DFT-r2SCAN gives Na6H2Cl3F (Cm) a ΔH_f of -1.58 eV per atom.